When trigonal BaPb₂(BO₃)₂ [No. 147] is calculated with r2SCAN+rVV10 shifted to the HSE06 gap, the absorption threshold for vertical transitions at α = 1 μm⁻¹ is 4.43 eV, the computed optical absorption onset relative to E_g is 0.17 eV, the absorption threshold for vertical transitions at α = 10 μm⁻¹ is 4.63 eV, the direct-transition absorption coefficient α(589 nm) is 0.00 per μm and the ideal PCE at 0.5 μm absorber thickness (direct transitions only) is 0.0 %.
When triclinic KGaSn₂F₈ [No. 2] is calculated with r2SCAN shifted to the HSE06 gap, the RI (long-wavelength limit) is 1.61, the electronic contribution to the dielectric constant is 2.58, the refractive index at 589 nm is 1.63, the long-wavelength refractive-index anisotropy is 0.029, the double refraction for 589 nm light is 0.034 and the Abbe's number is 30.
We ran r2SCAN on hexagonal Zr₂CBi [No. 194] and found that its average volume of zirconium atoms by Bader partitioning is 14.4 Å³, its average volume of carbon atoms by Bader partitioning is 15.7 Å³ and its average volume of bismuth atoms by Bader partitioning is 30.8 Å³.
We ran r2SCAN+rVV10 on Ni2CrTe3 [P21/m] and found that its 5p orbital population per Te atom (occupied states) is 4.3 and its E_F-referenced center of mass of the occupied Te 5p partial DOS is -3.43 eV.
When LaRhSi2 [P21/m] is calculated with r2SCAN, the DOS(E_F) is 0.66 per eV per atom.
When orthorhombic PuRuB₂ [No. 62] is calculated with r2SCAN, the magnetic moment per atom is 1.07 μB/atom.
We ran r2SCAN on scheelite-type YVO4 [I41/a] and found that its average net Bader charge per Y atom is 2.32 e, its average net Bader charge per V atom is 2.31 e and its average net Bader charge per O atom is -1.16 e.
When triclinic Zr₇O₁₁N₂ [No. 1] is calculated with r2SCAN, the C11 is 394 GPa, the C12 is 112 GPa, the C13 is 127 GPa, the C22 is 404 GPa, the C23 is 103 GPa and the C33 is 368 GPa.
We ran r2SCAN on monoclinic Li₄PaSe₄ [No. 12] and found that its average volume of lithium atoms by Bader partitioning is 4.0 Å³, its average volume of protactinium atoms by Bader partitioning is 21.2 Å³ and its average volume of selenium atoms by Bader partitioning is 44.5 Å³.
When monoclinic Ca₅PuTe₆ [No. 12] is calculated with r2SCAN+rVV10, the Pu spin moment magnitude (with SOC) is 5.21 μ_B and the total spin magnetization with SOC is 5.66 μB per formula unit.
When tetragonal TiMn₂Pt₉ [No. 123] is calculated with r2SCAN, the principal EFG component V_zz at the Ti site is -0.48 ×10²¹ V/m², the Ti-site field-gradient asymmetry parameter is 0.00, the Ti quadrupolar coupling constant C_Q (absolute value) is 2.85 MHz, the maximum titanium nuclear quadrupole resonance (NQR) frequency is 0.611 MHz, the principal EFG component V_zz at the Mn site is 0.21 ×10²¹ V/m² and the Mn-site field-gradient asymmetry parameter is 0.00.
We ran r2SCAN on tetragonal NbVIr₂ [No. 123] and found that its DOS(E_F) is 0.52 per eV per atom.